Simulation summary

compound	symmetry	method	wave-like tunneling fraction of the lattice thermal conductivity at 300 K from the Boltzmann transport equation with r2SCAN [%]	highest-to-lowest directional ratio of lattice thermal conductivity κl at 300 K obtained by solving the BTE with r2SCAN force constants	κ_lat along the lowest-conductivity axis (T = 300 K, r²SCAN) [W/m·K]	average phonon broadening relative to mode frequency at 300 K from the BTE with the r2SCAN functional [%]	average lattice thermal conductivity at 300 K from the Boltzmann transport equation with r2SCAN [W/m·K]
AgInTeS	I212121	Boltzmann equation in r2SCAN	15.09	1.37	0.533	5.86	0.63